Computed values

| Compound | Case | Functional | Remark | Result |
|---|---|---|---|---|
| monolayer SnSSe on monolayer SnSe<sub>2</sub>, Se-Sn-S from the bottom, in the stacking halfway between AbC AcB and AbC BaC | stacking notation starts at the bottom, capitals mark anions, common in-plane lattice imposed on the layers | optB86b-vdW | not checked against measurements | potential step ΔV (upper minus lower vacuum) -329.6 mV |
| SiO<sub>2</sub>(101) (α-cristobalite, 4.9 single silanols/nm²) | reaction O-BH2* + H2O → O-BH(OH)* + H2 (co-reactant's ligand exchange; following O-H* + BH3 → O-BH2* + H2; the grafted B is bonded to one O of the surface), periodic cell with a 1.63 nm² cross section | r²SCAN+rVV10 | - | lower bound on the magnitude of the unstable-mode frequency at the transition state 923 1/cm |